Within DFT (PBE), Ta2W3 (C2/m) is found to have an electronic DOS in a window of about ±0.2 eV centered on the Fermi energy of 0.523 states/eV per atom.

Within DFT (PBE), Re2SeTe3 (P3m1) is found to have an electronic DOS in a window of about ±0.2 eV centered on the Fermi energy of 0.741 states/eV per atom and a degree of spin polarisation around EF of 33.01 %.

Ta3Ti2C5 (C2/m) was studied in revTPSS, where its electronic DOS in a window of about ±0.2 eV centered on the Fermi energy equals 0.299 states/eV per atom.

Within WC, NiB (nickel monoboride) (P6_3/mmc) (+3% biaxial strain parallel to (0001)) is found to have an electronic DOS in a window of about ±0.2 eV centered on the Fermi energy of 0.558 states/eV per atom and a Fermi velocity averaged over the Fermi surface of 3.689 10⁵ m/s.

Within DFT (PBE), Zr2NTe (Pmm2) (+3% biaxial strain in the (100) plane, other dimensions held) is found to have an electronic DOS in a window of about ±0.2 eV centered on the Fermi energy of 0.708 states/eV per atom, an E_strained − E_unstrained of 26.68 meV/atom and an average in-plane normal stress (+ tensile, − compressive) of 7.098 GPa.

Within DFT (PBEsol), TaAlN (P4/nmm) is found to have an electronic DOS in a window of about ±0.2 eV centered on the Fermi energy of 0.379 states/eV per atom.

Pd3Ru2PtSi3 (Amm2) (+2% equibiaxial strain in (001), other strain components zero) was studied in DFT-LDA, where its electronic DOS in a window of about ±0.2 eV centered on the Fermi energy equals 0.566 states/eV per atom.

A sheet of TeMoO6 (on the lattice of WMoO6) was studied in r2SCAN meta-GGA (remark: doubtful), where its electronic DOS in a window of about ±0.2 eV centered on the Fermi energy equals 0.130 states/eV per atom.